Simulation summary

According to LDA, rhombohedral C1 Hf1 N1 Ta1 (space group R3m, no. 160) has a density of states within about 0.4 eV of the Fermi level of 0.287 states/eV per atom. According to GGA-PBEsol, L12 AuCu3 (space group Pm-3m) has a lattice constant a of 3.731 Å, a density of 12.39 g/cm³, a mean distance to the nearest neighbour of 2.638 Å and a shortest distance between two atoms of 2.638 Å. When it is measured, a = 3.75 Å (L1_2).